[r2SCAN] IrAl [Pm-3m], Br trapped at a vacancy of Al, Br next to 8 Ir and 6 Al, including the vacancy's formation, Br taken from HBr with release of H2, removed Al referred to the pure element (remark: not checked against measurements; the real crystal is probably full of vacancies, unlike this ideal one): solution energy without ZPE correction = 7.67 eV, dissolution energy including zero-point vibrational energy = 7.67 eV
[PBEsol on HSE06 geometries] m-zirconium(IV) oxide, pair made of a vacancy on the O sublattice and Mg at the Zr position (VO–MgZr), charge +1, spin 1/2, on the O site with 3 Zr at a mean 2.09 Å, about C1 symmetry, nucleus: O with 3 Zr at 2.05 to 2.20 Å, 2.6 Å from the atom with the most spin (remark: this charge is never the stable one; the sign means little, as η is near 1): ¹⁷O CQ = -1.81 MHz
[PBEsol on HSE06 geometries] gallium monoarsenide (GaAs), pair made of H at an interstitial site and Mg at the Ga position (H_{i}–Mg_{Ga}), charge -1, spin 1/2, about Cs symmetry, nucleus: Mg with 1 H at 2.08 Å and 4 As at 2.53 to 2.58 Å, part of the defect, 2.08 Å from the atom with the most spin (remark: this charge is never the stable one; not fully relaxed): CQ(²⁵Mg) = 4.35 MHz, atomic spin population (Voronoi partitioning) = 0.021 electrons
[HSE06 on r²SCAN geometries] a-InGaZnO (In:Ga:Zn = 2:1:1), O atom (bonded to 4 In; 3.46 Å from the defect) at interstitial H (charge -1; as a hydroxyl; nearest metals In at 2.4 Å, Ga at 2.5 Å, In at 2.8 Å, In at 2.8 Å and In at 3.2 Å) (remark: such values missed their lab check; a learned potential made the glass; it may ionize in a larger cell; metals trap two of the electrons, and in HSE06 such forms are almost never as stable as charge +1; includes a lasting rearrangement of the glass): C_Q (e²qQ/h) of ¹⁷O = 2.55 MHz
[B3LYP-D4/C-PCM with no outer waters] aqueous [WO2(C2HO4)2(C2H2O4)(H2O)], distorted octahedral, singlet, ligand bound by 3 carboxyl O, protonated at carboxyl O ×4; ligand, in any protonation state: oxalate: O-H bond distance (most positive H) = 0.973 Å, zero-point vibrational energy = 411.1 kJ/mol, coordination number of the W center = 6
[TASK] O vacancy with added N near the SiO2/GaN(1-100) interface, distance from interface 1 into the amorphous SiO2: 0.7 Å (remark: one site in one model; one charge is only metastable; the defect moves or rebonds away from this site; includes a wider rearrangement of the stack; the same calculation in HSE06 missed its lab check): +2/+1 CTL relative to the GaN VBM = -0.37 eV, +1/0 CTL relative to the GaN VBM = -1.00 eV
[binary-encounter-Bethe (BEB) theory on G0W0 levels//ωB97X-D3(BJ)] gaseous SnMe3(SiCl3), name: trimethyl(trichlorosilyl)tin (remark: not checked against measurements): total cross section for ionization by electron impact at 70 eV = 27.0 Å², total cross section for ionization by electron impact at 100 eV = 25.6 Å², total cross section for ionization by electron impact at 200 eV = 19.5 Å², total cross section for ionization by electron impact at 500 eV = 11.0 Å², total cross section for ionization by electron impact at 1000 eV = 6.59 Å²
[r²SCAN+rVV10] HfCp(NMe2)3 adsorbed on GaN(0001), with NH2 on three in four of the top Ga atoms and NH3 on the rest, molecular adsorption, coverage 0.95 nm⁻² (remark: the slab has an unscreened polarization field): deformation energy of the substrate = 0.01 eV, E(adsorbate in adsorbed geometry) − E(relaxed free adsorbate) = 0.08 eV, interaction energy (E_int) of the distorted fragments, adsorbate and surface = -0.84 eV, non-local dispersion part of the adsorption energy = -0.62 eV